DFT results

Compound; Space group; Case; Functional; Defect formation enthalpy ΔHf [eV]
Ti₅Ge₂Si; Fmmm; neutral Ti-site vacancy (14-fold site), 32-atom host supercell, chemical potentials taken from the elemental phases; DFT (PBEsol); 2.6
FeNi₃B₂; C2; neutral Fe-on-Ni antisite defect (next to 4 B, 1 Fe and 10 Ni), 36-atom host supercell, chemical potentials taken from the elemental phases; MACE-MPA-0 (machine-learned potential); 0.2
MgHf₄S₈; C2/m; neutral Hf-site vacancy (site 1 of 2), 26-atom host supercell, chemical potentials taken from the elemental phases; DFT (PBEsol); 4.1
SrAg₂SiSSe₃; P1; neutral Se-site vacancy (site 1 of 3), 32-atom host supercell, chemical potentials taken from the elemental phases; PET-MAD-S 1.6+D3(BJ) (machine-learned potential); 2.3